PbZnSe2 in P4/mmm / SOGGA / density of states within about 0.2 eV of the Fermi level: 0.220 states/eV per atom / mean Fermi velocity: 7.369 10⁵ m/s
Sc$_4$Ru in I4/m, tetragonal / DFT-PBEsol / density of states within about 0.2 eV of the Fermi level: 1.097 states/eV per atom
CoCu3 in Pmmn / DFT-PBEsol (remark: not the ground state) / density of states within about 0.2 eV of the Fermi level: 1.396 states/eV per atom / spin polarisation near the Fermi level: -76.58 % / largest spin moment on one atom: 1.440 μB
NbMo$_6$ in R$\bar{3}$m, rhombohedral, +2.4% biaxial strain in the (0001) plane, other dimensions held / DFT (r2SCAN) / density of states within about 0.2 eV of the Fermi level: 0.515 states/eV per atom / energy relative to the unstrained cell: 30.21 meV/atom / mean in-plane stress, positive in tension: 12.39 GPa
Ba2AgAuIn in Imm2, -1.2% uniaxial strain along [010] / vdW-DF2 (remark: doubtful: it relaxed to a cell whose proportions differ from the given one's by over 8%) / density of states within about 0.2 eV of the Fermi level: 0.800 states/eV per atom / energy relative to the unstrained cell: 0.394 meV/atom / uniaxial stress, positive in tension: -0.272 GPa
ordered NiSi$_{0.25}$Ge$_{0.75}$ in Pm, monoclinic / DFT-PBEsol / density of states within about 0.2 eV of the Fermi level: 0.269 states/eV per atom
CaNi$_2$As$_2$ in P4/nmm, tetragonal / DFT-PBEsol (remark: doubtful) / density of states within about 0.2 eV of the Fermi level: 0.601 states/eV per atom
Au5AgSb in P4/mmm, -1.5% biaxial strain in the (100) plane / vdW-DF / density of states within about 0.2 eV of the Fermi level: 0.391 states/eV per atom / energy relative to the unstrained cell: 1.842 meV/atom / mean in-plane stress, positive in tension: -0.964 GPa
indium(III) arsenide in P6$_3$/mmc, hexagonal / MS2 / density of states within about 0.2 eV of the Fermi level: 0.373 states/eV per atom / mean Fermi velocity: 7.542 10⁵ m/s
Sr2FeCuP2 in P-6m2 / hybrid DFT (HSE06) (remark: not the ground state) / density of states within about 0.2 eV of the Fermi level: 0.279 states/eV per atom / spin polarisation near the Fermi level: -18.46 % / largest spin moment on one atom: 3.129 μB
Ti$_4$TaCrC$_4$ in P3m1, trigonal / DFT (r2SCAN) / density of states within about 0.2 eV of the Fermi level: 0.460 states/eV per atom / spin polarisation near the Fermi level: -1.34 %
Sc$_2$PtCu$_2$ in I4/mmm, tetragonal, -2.4% uniaxial strain along [110], other dimensions held / DFT-PBEsol / density of states within about 0.2 eV of the Fermi level: 0.375 states/eV per atom / energy relative to the unstrained cell: 6.934 meV/atom / uniaxial stress, positive in tension: -6.080 GPa
Sr2Ni6Sn in C2/m, +1% uniaxial strain along [100] / r2SCAN+SOC / density of states within about 0.2 eV of the Fermi level: 0.864 states/eV per atom
TiMoMn$_4$ in F$\bar{4}$3m, cubic, -0.8% biaxial strain in the (001) plane / DFT (r2SCAN) (remark: doubtful: the average over energy may be far from the value at the Fermi level itself, and can even change the other way) / density of states within about 0.2 eV of the Fermi level: 1.439 states/eV per atom
CrPt4AuP in P4/mmm / hybrid DFT (HSE06) / density of states within about 0.2 eV of the Fermi level: 0.369 states/eV per atom / spin polarisation near the Fermi level: 58.02 % / largest spin moment on one atom: 3.908 μB
Ru$_4$NiAl$_5$ in C2/m, monoclinic / N12 / density of states within about 0.2 eV of the Fermi level: 0.469 states/eV per atom
ordered Ba$_{0.5}$Sr$_{0.5}$MgZnN$_2$ in Amm2, orthorhombic / DFT-PBEsol / density of states within about 0.2 eV of the Fermi level: 0.145 states/eV per atom
IrSn$_2$ in Fm$\bar{3}$m, cubic, +1.6% biaxial strain in the (001) plane / BLYP / density of states within about 0.2 eV of the Fermi level: 0.492 states/eV per atom / mean Fermi velocity: 6.654 10⁵ m/s / energy relative to the unstrained cell: 5.226 meV/atom / mean in-plane stress, positive in tension: 2.191 GPa
Ca$_2$NiN$_2$ in C2/m, monoclinic, +1% uniaxial strain along [010], other dimensions held / DFT (r2SCAN) / density of states within about 0.2 eV of the Fermi level: 0.243 states/eV per atom
Y$_2$Co$_5$P$_2$ in P4/mmm, tetragonal / hybrid DFT (HSE06) / density of states within about 0.2 eV of the Fermi level: 0.307 states/eV per atom / spin polarisation near the Fermi level: -26.93 % / largest spin moment on one atom: 1.796 μB
Sn$_3$S$_4$Te$_2$ in P3m1, trigonal / HSE06+D3(BJ) / density of states within about 0.2 eV of the Fermi level: 0.149 states/eV per atom
V$_2$B in I4/mcm, tetragonal, at 5 GPa / WC / density of states within about 0.2 eV of the Fermi level: 0.612 states/eV per atom
Hf$_3$NbRu$_3$Co in Amm2, orthorhombic, on the lattice of Ti3NbRu3Co / DFT (r2SCAN) / density of states within about 0.2 eV of the Fermi level: 0.690 states/eV per atom
TaCo$_2$ in Fd$\bar{3}$m, cubic, at 6 GPa / DFT (r2SCAN) / density of states within about 0.2 eV of the Fermi level: 0.771 states/eV per atom / spin polarisation near the Fermi level: 24.55 % / largest spin moment on one atom: 1.470 μB
PtPd$_3$Ge$_4$ in Pm, monoclinic, +3.38% shear strain between [100] and [010] / DFT (r2SCAN) / density of states within about 0.2 eV of the Fermi level: 0.254 states/eV per atom / energy relative to the unstrained cell: 4.270 meV/atom / shear stress: 2.490 GPa
Ca$_2$Ir$_4$InSi$_3$ in P$\bar{4}$m2, tetragonal / TPSS / density of states within about 0.2 eV of the Fermi level: 0.393 states/eV per atom
CdIr2Ga2 in P4/mbm / rMS-RPBEl / density of states within about 0.2 eV of the Fermi level: 0.260 states/eV per atom
NiCuAl$_4$ in P3m1, trigonal / SCAN+rVV10 / density of states within about 0.2 eV of the Fermi level: 0.319 states/eV per atom
FeAuPdMn in I$\bar{4}$m2, tetragonal / DFT-PBEsol / density of states within about 0.2 eV of the Fermi level: 0.915 states/eV per atom / mean Fermi velocity: 2.234 10⁵ m/s / spin polarisation near the Fermi level: 57.17 % / largest spin moment on one atom: 3.578 μB
Rh$_4$NiMn$_5$ in P3m1, trigonal / r2SCAN+rVV10 / density of states within about 0.2 eV of the Fermi level: 0.900 states/eV per atom / spin polarisation near the Fermi level: 1.79 % / largest spin moment on one atom: 3.956 μB
CuCo5 in Cmmm / mBEEF / density of states within about 0.2 eV of the Fermi level: 0.700 states/eV per atom / spin polarisation near the Fermi level: -61.81 % / largest spin moment on one atom: 1.853 μB
MgInFeCl$_6$ in P312, trigonal / DFT (r2SCAN) / density of states within about 0.2 eV of the Fermi level: 0.642 states/eV per atom / spin polarisation near the Fermi level: -43.66 % / largest spin moment on one atom: 3.714 μB